- gaseous AgCl(PMe3), name: chloro(trimethylphosphine)silver: ωB97M-V without VV10//ωB97X-D3(BJ) μ 10.19 D
- a-InGaZnO (In:Ga:Zn = 3:1:1), In atom (bonded to 6 O at 2.06 to 2.37 Å), defect-free, quenched sample 2: DFT (r2SCAN) (remark: such values missed their lab check, which had only other elements; a learned potential made the glass) C_Q(¹¹⁵In) -302 MHz, quadrupolar asymmetry parameter η$_{Q}$ 0.54
- SrSnO$_{3}$ perovskite, (110) film at -2% biaxial strain, space group Pnma: r²SCAN+rVV10 (remark: not checked against measurements) average distance from Sr to its bonded neighbors 2.628 angstrom, smallest nearest-neighbor distance around Sr 2.465 angstrom, effective coordination number of Sr 8.1, Δr$_{max}$(Sr) from the ideal site 0.21 angstrom, average distance from Sn to its bonded neighbors 2.043 angstrom, smallest nearest-neighbor distance around Sn 2.021 angstrom
- Pca21-phase ZrO$_{2}$ doped with 12.5% Gd and 6.25% Ge (cation-site basis) and containing 3.12% compensating O vacancies (O-site basis), stress-free, one quasi-random Zr26Gd4Ge2O62 cell, single domain, axis 1 the long one and 3 along the polarization as counted from fluorite: DFT-PBEsol (remark: not checked against measurements; the polar phase is strongly distorted; functionals disagree widely) piezoelectric modulus d$_{33}$ -3.7 pm/V, d33,f (clamped film, along c) -2.53 pm/V
- third intermediate in the aqueous cleavage of the Si-O bond of SiF3-OGe(OH)3 (a cluster model of SiGe's oxide) by H3PO4, 3 further explicit waters, etchant at 1 mol/L, associative path; at this point: adduct: B3LYP-D4/C-PCM d(Si–O) for the bond to the leaving group 1.865 angstrom
- periclase (magnesium oxide), Zn atom occupying a Mg lattice site (ZnMg), in the growth that favours it most, with chemical potentials relative to the elements of 0 eV for Zn and -2.66 eV for Mg: r²SCAN with HSE06 band edges (remark: the defect may not keep this charge in a larger cell; not checked against measurements) formation energy at the VBM for charge state -1 7.28 eV
- H migration along the hcp Ru (10$\bar{1}$1)[1$\bar{2}$10] symmetric tilt GB: RPBE (remark: the same calculation in r2SCAN missed its lab check) activation enthalpy of diffusion in the [1$\bar{2}$10] direction, including any defect formation enthalpy 0.35 eV, activation enthalpy of diffusion in the [10$\bar{1}$$\bar{2}$] direction, including any defect formation enthalpy 0.64 eV, activation energy difference relative to bulk diffusion, along the easiest direction -0.14 eV, Q$_{gb}$ − Q$_{v}$ + E$_{seg}$ (minimum over directions, E$_{seg}$ < 0 for segregation) -0.20 eV
- α-quartz germanium dioxide, Ta interstitial defect (Ta$_\text{i}$), in the growth that favours it most, with chemical potentials relative to the elements of -4.21 eV for Ta: r²SCAN with HSE06 band edges (remark: a lower state may be missing; the guest may have taken a host atom's site; not checked against measurements) formation energy at the VBM for charge state +1 -0.09 eV
- monoclinic Hf$_{0.5}$Zr$_{0.5}$O$_{2}$, space group P21/c, doped with aluminum (18.8% of cation sites) and containing 4.69% compensating oxygen vacancies, stress-free, one quasi-random Hf13Zr13Al6O61 cell: DFT (LDA) orientationally averaged static dielectric constant, clamped cell 18.6, ε$_{min}$^S (static, smallest principal value) 16.2, intermediate principal value of the clamped static dielectric tensor 19.0, largest principal static dielectric constant at fixed strain 20.4
- the gas-phase dissociation Zn(SiCl3)Cl → ZnCl + SiCl3: ωB97M-V//ωB97X-D3(BJ) (remark: not checked against measurements) BDE at 0 K 3.11 eV
- α-cristobalite SiO2(101) with 4.9 single silanols per nm², band of the O-H stretch of OH bonded to Si (2 modes per cell) at the reacting site before the step O-H* + Ru(EtCp)(dmpd) → O-Ru(EtCp)* + Hdmpd (dmpd = 2,4-dimethylpentadienyl), 1.6 nm² cell: rev-vdW-DF2 (remark: not checked against measurements) per-cell infrared absorption intensity for light polarized normal to the surface 6.0 km/mol
- Al(N(CH$_{3}$)$_{2}$)2* + TaF$_{5}$* → Al(N(CH$_{3}$)$_{2}$)2F* + TaF$_{4}$* on the Al-terminated Al$_{3}$Ta(110) surface: rev-vdW-DF2 Ta-F bond length in the transition state (breaking bond) 2.56 angstrom, Al-F bond length in the transition state (forming bond) 2.71 angstrom, imaginary frequency of the transition state (magnitude, rigid slab) 135 cm^-1, zero-point energy correction to the forward activation energy 0.01 eV
- 4-layer stack of BN in Ab Ca Ab Bc stacking, sites lettered from the bottom, anions in capitals: r²SCAN+rVV10 (remark: not checked against measurements) VBM relative to the vacuum level above (at 0.95 of the way from Γ to K) -5.895 eV, layer 1 character of the valence-band maximum (bottom layer = 1) 14 %, layer 2 character of the valence-band maximum (bottom layer = 1) 78 %, layer 3 character of the valence-band maximum (bottom layer = 1) 8 %, layer 4 character of the valence-band maximum (bottom layer = 1) 0.00 %, conduction band minimum at M relative to the top vacuum level -1.029 eV
- (2×1)-reconstructed Si$_{0.5}$Ge$_{0.5}$(100) with each dimer atom capped by one H, reaction Ge-H* + aniline → Ge-NHPh* + H2, 1.22 nm² cell: optB88-vdW//r²SCAN+rVV10 (remark: not checked against measurements; one random arrangement of the alloy) energy of the separated products relative to the separated reactants -0.22 eV
- H-precovered GaP(001)-(2×2), reaction site excepted, reaction CH3* → CH3(g) (desorption of a radical) at a surface P atom, one H on each dimer, a neighbouring P bears H, 1.18 nm² cell: rev-vdW-DF2//r²SCAN+rVV10 (remark: not checked against measurements) ΔE$_{des}$ 3.21 eV
- O absorbed interstitially just under the Si-terminated (112) surface of MoSi$_{2}$ (tetragonal), the most weakly bound atom of an adsorbed layer of 4.8 O atoms/nm² (4 per cell), with the others left on the surface, most stable site 2.15 to 4.3 Å deep: r²SCAN+rVV10 on rescaled rev-vdW-DF2 geometries (remark: the same calculation in rev-vdW-DF2 missed its lab check on pure metals; a host atom moved far off its site) energy relative to adsorbed O 3.90 eV
- gas-phase reaction SnCl3(OtBu) → SnCl3(OH) + Me2C=CH2: PBE0-D3(BJ) (remark: not checked against measurements) heat of reaction at 298 K (ΔH, negative if exothermic) 71.8 kJ mol⁻¹, ΔS(298 K, 1 bar) for the reaction 197 J/(mol K)
- Mo(110) slab with a p(2×1) array of O adatoms in threefold-coordinated hollows (½ monolayer), I atom (bonded to Hf, and to 2 Mo of the surface) of intact adsorbed HfI4, coverage 0.89 per nm²: r²SCAN ΔSCF on r²SCAN+rVV10 geometries (remark: not checked against measurements) BE(I 3d5/2) + Φ(adsorbate-free surface) − BE(I 3d5/2, I bonded to Hf in HfI$_{4}$ gas) -1.68 eV, ΔBE_initial(I 3d5/2) vs. I bonded to Hf in HfI$_{4}$(g), with Φ of the adsorbate-free surface added 0.63 eV, I 3d5/2 core-level shift minus its initial-state part, both relative to I bonded to Hf in gas-phase HfI$_{4}$ and with the adsorbate-free surface work function added -2.31 eV
- the first transition state in the aqueous oxidation of the Si-H bond of SiH2(GeH3)-H (a cluster model of SiGe) by H2O2, 3 further explicit waters, etchant at 1 mol/L, multistep oxidation; at this point: Si-O forms and 2 H transfers: B3LYP-D4/C-PCM d(Si–H) for the bond to the leaving group 1.542 angstrom, magnitude of the imaginary wavenumber 309 cm^-1, d(Si–O) of the forming bond 2.068 angstrom, attack angle relative to the bond to the leaving group 177 degrees
- Be-doped rock-salt MgO (2 Be replacing Mg in 16 formula units), one quasi-random cell, (001) film at +2% biaxial strain, space group P1: r²SCAN+rVV10 (remark: not checked against measurements) effective coordination number of Mg 5.8, Δr$_{max}$(Mg) from the ideal site 0.15 angstrom, Δr$_{max}$(O) from the ideal site 0.22 angstrom
- Si(110), with one H on each top Si atom, reaction Si-H* + MoO2Cl2 → Si-MoO2Cl* + HCl (ligand exchange on a hydrogen-ended surface), 1.25 nm² cell: r²SCAN+rVV10 bond distance of the new Mo-Si bond in the product state 2.57 angstrom
- pre-reactive complex for the oxidative addition reaction RhCl(PF3) + NH3 → RhH(NH2)Cl(PF3) in the gas phase, triplet electronic state: r²SCAN-D4//ωB97X-D3(BJ) (remark: not checked against measurements) H − H(separated reactants) at 298 K -101.2 kJ mol⁻¹
- gas-phase reaction GaMe2(OiPr) + H2O → GaMe2(OH) + iPrOH: PBE0-D3(BJ) (remark: not checked against measurements) heat of reaction at 298 K (ΔH, negative if exothermic) 1.9 kJ mol⁻¹, ΔS(298 K, 1 bar) for the reaction 28 J/(mol K)
- MoZn7 (Fm-3m), r2SCAN structure: r²SCAN + SOC average Fermi velocity 6.54 ×10⁵ m/s